{"formula": "a-In-Zn-O (cation ratio In:Zn = 2:1)", "case": "random O atom, defect-free", "xc": "r2SCAN with half a core hole", "remark": "such values missed their lab check; a learned potential made the glass", "onset energy E_onset of the O K absorption edge at 0.25 Mb (average of the 10 sites with a first coordination shell of 3 In, 1 eV broadening, calibrated against the measured ZnO peak) [eV]": 531.18, "O K-edge absorption onset averaged over the 26 sites bonded to 3 In and 1 Zn (0.25 Mb threshold, 1 eV broadening, calibrated to the measured ZnO peak) [eV]": 531.42, "onset energy E_onset of the O K absorption edge at 0.25 Mb (average of the 9 sites with a first coordination shell of 4 In, 1 eV broadening, calibrated against the measured ZnO peak) [eV]": 531.40, "O K-edge absorption onset averaged over the 4 sites bonded to 1 In and 3 Zn (0.25 Mb threshold, 1 eV broadening, calibrated to the measured ZnO peak) [eV]": 531.79, "center of gravity of the O K-edge absorption from 528 to 548 eV (mean of 64 sites, 1 eV broadening, energy scale calibrated to the measured ZnO peak) [eV]": 538.45, "O K-edge XANES centroid energy (min. of 64 sites, range 528–548 eV, broadening 1 eV, calibrated to the expt. ZnO peak) [eV]": 537.74}
{"formula": "free-standing (001) slab of polar orthorhombic (Pca21) HfO2 with 6 cation layers", "case": "polar axis c, 1×2 cell, with 2 × (OH⁻ added on the positive face and H⁺ added on the negative face), doped with 1 Be for Hf and 1 O vacancy per 52 Å² cell, dopants in the outermost cation layer at the polarization's positive face", "xc": "LDA on r2SCAN+rVV10 geometries", "remark": "the same calculation in r2SCAN+rVV10 missed its lab check; includes a lasting rearrangement of the host; includes a rearrangement of a face with the dopants in the middle", "Be segregation energy relative to the film centre, negative when favourable [eV per Be]": -0.597}
{"formula": "O vacancy with 2 added H atoms near the amorphous Hf0.5Zr0.5O2/amorphous SiO2 interface", "case": "1.2 Å into the amorphous Hf0.5Zr0.5O2 from interface 1", "xc": "HISS", "remark": "one site in one model; a metastable level in HSE06; the passivant doesn't stay bonded at the defect; its depth differs with its charge; the same calculation in HSE06 missed its lab check", "+3/+2 CTL referenced to the VBM of amorphous Hf0.5Zr0.5O2 [eV]": 1.25}
{"formula": "cubic Nb3Al", "sg": "Pm-3n, #223", "case": "freestanding (100) thin film (t = 0.46 nm), 3 atomic layers, both faces Al/Nb-terminated, 300 K, current along the more conductive in-plane <100> axis", "xc": "PBEsol on rescaled r2SCAN geometries", "remark": "not checked against measurements; functionals differ widely on its moments", "G_ball/W (ΔE_F = -0.2 eV) [G₀/nm]": 3.43, "G_ball/W (ΔE_F = -0.1 eV) [G₀/nm]": 4.10, "G_ball/W (ΔE_F = +0.1 eV) [G₀/nm]": 4.92, "G_ball/W (ΔE_F = +0.2 eV) [G₀/nm]": 4.85}
{"formula": "β-Si3N4(10-10) slab terminated by 4.5 NH2 and 4.5 NH per square nanometer of surface", "case": "Ga atom (bonded to 3 C, and to N of the surface) of intact adsorbed GaMe3, coverage 0.76 per nm²", "xc": "r2SCAN+rVV10", "shortest Ga–C bond [angstrom]": 1.99, "longest Ga–C bond [angstrom]": 2.01, "Ga–N(surf) bond length [angstrom]": 2.13, "vertical distance above the highest heavy atom of the adsorbate-free surface [angstrom]": 1.4}
{"formula": "reaction Hhfac* → hfac* + H* on Al/Cu-terminated η2-CuAl(001) (axes b < c < a)", "case": "Hhfac: hexafluoroacetylacetone (enol), hfac: hexafluoroacetylacetonate", "xc": "rev-vdW-DF2", "remark": "this method missed its lab check; the surface itself rearranges", "activation barrier relative to the adsorbed reactant [eV]": 0.68, "transition-state energy referenced to the vapor-phase reactant [eV]": -2.28}
{"formula": "zinc-blende SiGe", "sg": "F-43m", "case": "interstitial O next to interstitial O, an ordered alloy, charge 0, Cs symmetry, local vibrational mode: the 6th highest of 7, in a phonon gap", "xc": "r²SCAN", "remark": "its lab check passed, but had no case like this", "harmonic frequency ω [1/cm]": 328, "vibrational frequency in the harmonic approximation with both oxygen atoms of the defect as oxygen-18 rather than oxygen-16 [1/cm]": 321, "harmonic frequency with one ²⁸Si atom 1.61 Å from the defect's O replaced by ³⁰Si [1/cm]": 325}
{"formula": "diamond cubic Si", "sg": "Fd-3m, #227", "case": "(Cr_i + Al_Si) complex, in its lowest form at each charge", "xc": "HSE06", "lowest eigenvalue of the elastic dipole tensor in charge state 0 (positive for lattice expansion) [eV]": 7.2, "middle principal value of the elastic dipole tensor P_ij at q = 0 (positive = expands the crystal) [eV]": 7.2, "maximum eigenvalue of the elastic dipole tensor P_ij for q = 0 (positive = expansive) [eV]": 9.0}
{"formula": "a-Ga-Zn-O (cation ratio Ga:Zn = 1:1)", "case": "O atom (bonded to 4 Zn; 2.91 Å from the defect) at an O vacancy (charge 0; the missing O was bonded to 1 Ga and 3 Zn; nearest metals Zn at 1.6 Å, Ga at 1.6 Å, Zn at 1.8 Å, Ga at 3.0 Å and Zn at 3.0 Å)", "xc": "r²SCAN", "remark": "not checked against measurements; a learned potential made the glass; with the core hole its sign may differ", "initial-state contribution to the O 1s binding energy shift from the average over O atoms in the defect-free film [eV]": 0.46, "initial-state O 1s core-level binding energy shift relative to the same atom in the defect-free structure [eV]": 0.04}
{"formula": "AlAs", "sg": "F-43m", "case": "O on As's site at the As core of the 30° Shockley partial, Burgers vector 1/6⟨112⟩, line along ⟨110⟩, glide plane (111), core structure: glide set, with its core atoms paired along the line, one defect per 16.1 Å of line", "xc": "r²SCAN", "shortest interatomic distance from O in the bulk crystal (charge state +1) [angstrom]": 1.93, "q_Löwdin(O), bulk, defect charge +1 [e]": -0.80}
{"formula": "gaseous SiF3(NMe2)", "case": "name: (dimethylamino)trifluorosilane", "xc": "G0W0@ωB97X-D3(BJ)//ωB97X-D3(BJ)", "remark": "not checked against measurements", "BE of occupied level 14 (levels counted from the highest, degeneracies grouped) [eV]": 21.8, "BE of occupied level 15 (levels counted from the highest, degeneracies grouped) [eV]": 23.7, "BE of occupied level 16 (levels counted from the highest, degeneracies grouped) [eV]": 28.7, "BE of occupied level 17 (levels counted from the highest, degeneracies grouped) [eV]": 37.5, "BE of occupied level 18 (levels counted from the highest, degeneracies grouped) [eV]": 38.3}
{"formula": "a-In-Zn-O (cation ratio In:Zn = 1:1)", "case": "nearest metal to an H on metal at an O vacancy holding one H (charge +1)", "xc": "LAK ΔSCF on r2SCAN geometries", "remark": "not checked against measurements; a learned potential made the glass; without the cell's charged background, about 0.2 eV higher per unit of positive charge; some sites aren't minima in HSE06; some sites include a lasting rearrangement of the glass", "ΔE_B(Zn 2p) relative to the Zn average in the defect-free film (mean of 14 sites where the atom is Zn) [eV]": 0.33, "Zn 2p binding energy minus its mean value in the defect-free film (minimum over 14 Zn sites) [eV]": 0.06, "Zn 2p chemical shift with respect to the average Zn 2p binding energy in the defect-free film, highest of 14 sites where that atom is zinc [eV]": 0.99}
{"formula": "C at an interstitial site near the interface between (0001)-oriented 4H-SiC and its Al2O3 overlayer", "case": "1.0 Å into the amorphous Al2O3 from interface 1, the Si face, (0001), of 4H-SiC against Al2O3, bonded to 1 O + 1 Si at charge +2, bonded to 1 Al + 1 H + 1 O + 1 Si at charge -2, Fermi level at the VBM of 4H-SiC, against graphite", "xc": "HSE06", "remark": "one site in one model; includes a wider rearrangement of the stack; the defect moves or rebonds away from this site; not converged with the cell's size; not checked against measurements", "defect formation energy E_f for q = -2 [eV]": 9.05}
{"formula": "OH-terminated a-SiO2, 4.1 OH/nm²", "case": "etch step (*O)3Si(OH) + HF(g) + NH3(g) → (*O)2SiF(OH) + *OH + NH3(g) (HF breaking the Si-O back bond, with NH3 as the proton's relay), at a site where one Si atom starts bonded to O at 1.59, O at 1.61, O at 1.64, O at 1.65 Å, 1.45 nm² cell", "xc": "RPBE//r2SCAN+rVV10", "remark": "not checked against measurements; a proton is already shared or passed in the adsorbed state; one patch of a glass that a learned potential made; one site of one small amorphous model; the surface is metastable, as it has a lower form", "coadsorption energy of the two molecules before reaction (negative = bound) [eV]": -1.20}
{"formula": "the reaction iPr-dad* → CH3CH(CH3)NCHCH* + CH3CH(CH3)N* on Ni/Si-terminated NiSi(010) (axes b < a < c)", "case": "iPr-dad: 1,4-diisopropyl-1,4-diazabutadiene", "xc": "optB88-vdW//rev-vdW-DF2", "remark": "the same calculation in rev-vdW-DF2 missed its lab check", "activation barrier relative to the adsorbed reactant [eV]": 0.59, "transition-state energy referenced to the vapor-phase reactant [eV]": -2.74}
{"formula": "bilayer of GaSe-type GaInS2 (S-In-Ga-S from the bottom) on SnS2 in AbC BccB stacking", "case": "sites lettered from the bottom, anions in capitals, strained to a common lattice", "xc": "HSE06-D3(BJ) on r2SCAN+rVV10 geometries", "remark": "not checked against measurements", "dipole potential step (upper vacuum relative to lower vacuum) [mV]": 451.6}
{"formula": "the reaction SiH2I2* → SiHI2* + H* on Si-terminated TaSi2(10-12) precovered with 6.5 I per nm²", "case": "1.53 nm² cell", "xc": "RPBE//rev-vdW-DF2", "remark": "the surface itself rearranges; an adsorbed state may be short-lived; it may split as it lands; the barrier may be far too high, as the path may not begin at the reactant's lowest pose; the search may have missed a lower arrangement of the layer; a lower path, on which other bonds change too, may exist; the reactant is unbound in this method, so this means little", "activation barrier relative to the adsorbed reactant [eV]": 3.38}
{"formula": "cubic Sc2O3", "sg": "Ia-3, #206", "case": "point defect Nb_Sc, on the 8a site with 6 O neighbours at a mean 2.12 Å", "xc": "DD-RSH-CAM", "ZPL energy for hole capture by the +1 charge state [eV]": 4.24, "lattice reorganization energy λ (h⁺ capture, initial q = +1) [eV]": 1.11, "⟨ħω⟩ (h⁺ capture, initial q = +1) [meV]": 78, "lower limit of the Huang-Rhys parameter for hole capture at q = +1": 14.2, "classical activation barrier to radiationless hole capture at a centre of charge +1 [eV]": 2.22, "PL band maximum ħω_max for radiative capture of a VBM hole in charge state +1 [eV]": 3.13}
{"formula": "cubic Rh", "sg": "Fm-3m, #225", "case": "randomly distributed substitutional Hf on Rh sites, 12.0 per 100 lattice sites", "xc": "r2SCAN on PBEsol geometries", "approximate relative contribution of rhodium to the PDOS at E_F [%]": 97, "approximate relative contribution of hafnium to the PDOS at E_F [%]": 3}
{"formula": "zircon-type HfSiO4", "case": "point defect B_Si, net spin 1 μB at charge 0 and 0 μB at charge -1", "xc": "r²SCAN", "remark": "such values missed their lab check", "effective phonon energy ħΩ in charge state 0, along the 0/-1 configuration coordinate [meV]": 26, "Franck–Condon relaxation energy in charge state -1 after a vertical transition from charge state 0 [eV]": 0.75, "dimensionless Huang–Rhys coupling constant S for the defect relaxing in charge state -1 from its charge 0 geometry": 18, "effective phonon energy ħΩ in charge state -1, along the 0/-1 configuration coordinate [meV]": 30, "PL band width W(0 K) for electron capture by the 0 state [eV]": 0.49}
{"formula": "adsorbed bismuth cluster of 2 atoms on the clean W-terminated WC(0001) surface", "case": "lowest flat-lying form", "xc": "r2SCAN+rVV10", "shortest Bi-Bi distance in the cluster [angstrom]": 3.36, "shortest interatomic distance to W in the surface [angstrom]": 2.81, "total Bader charge of the cluster [e]": -0.41, "sum of the Hirshfeld spin moments of the cluster atoms [Bohr magnetons]": 0.0, "E_adh (vs. isolated cluster at its as-adsorbed geometry, positive if bound) [eV]": 7.00}
{"formula": "a-In-Ga-O (cation ratio In:Ga = 1:5)", "case": "In atom (bonded to 5 O; 3.61 Å from the defect) at an O vacancy holding one H (charge -1; as H on metal; the missing O was bonded to 3 Ga; nearest metals Ga at 2.0 Å, Ga at 2.2 Å, Ga at 2.2 Å, Ga at 3.4 Å and In at 3.5 Å)", "xc": "r²SCAN", "remark": "such values missed their lab check, which had only other elements; a learned potential made the glass; it may ionize in a larger cell; metals trap two of the electrons, and in HSE06 such forms are almost never as stable as charge +1", "C_Q(¹¹⁵In) [MHz]": -289, "EFG asymmetry parameter η": 0.73}
{"formula": "luzonite Ga0.75Al0.25As", "case": "point defect B_Ga, an ordered alloy, in the growth that favours it most, with chemical potentials relative to the elements of -0.24 eV for B and -0.9 eV for Ga", "xc": "r2SCAN with HSE06 band edges", "remark": "not checked against measurements", "E_form at the VBM (q = 0) [eV]": 1.09, "formation energy with the Fermi level at midgap [eV]": 1.09}
{"formula": "dissociation of adsorbed SiF2 into adsorbed SiF and F on Ir(100)", "xc": "r2SCAN+rVV10//rev-vdW-DF2", "remark": "not checked against measurements", "ΔE of reaction with adsorbates at infinite separation [eV]": 0.14}